Simulation summary

compound & space group & system & functional & remark & result \\
\hline
wurtzite ZnO & P6$_3$mc & C$_{O}$, total spin moment of 2 μB in the 0 charge state and 1 μB in the -1 charge state & DD-r²SCAN & such barriers missed their lab check, and real ones can be far lower & classical capture barrier from the configuration-coordinate curves (electron capture at charge 0) 0.00 eV; Marcus capture barrier (electron capture at charge 0) 0.00 eV; Marcus capture barrier (hole capture at charge -1) 1.20 eV \\
the reaction HCHO* → HCO* + H* on Mo(110) precovered with 2.3 acac per nm² & - & 1.75 nm² cell, acac: acetylacetonate & harmonic transition-state theory on optB88-vdW//rev-vdW-DF2 & the same calculation in rev-vdW-DF2 missed its lab check on clean surfaces' barriers; the layer has a lower arrangement that the search missed; any barrier to entering the layer is left out & log10 of the reaction probability per collision from the gas (300 °C, if the layer doesn't block it) 0.0 \\